Simulation summary

optB88-vdW//rev-vdW-DF2 gives surface decomposition of CH3CHCH3* to CH3CCH3* + H* on the Al termination of Al3Ti(110) (remark: the same calculation in rev-vdW-DF2 missed its lab check) a forward activation barrier from the adsorbed reactant of 1.49 eV.